DFT results

rhombohedral CrRuIrGa in R3m / HSE06 (remark: doubtful) / calculated VBM–CBM gap: 0.27 eV
orthorhombic Ag2CuPS4 in Fmm2 / WC (remark: doubtful: it includes the strain energy of another functional's geometry) / energy relative to the I-4 ordering: 35.11 meV atom⁻¹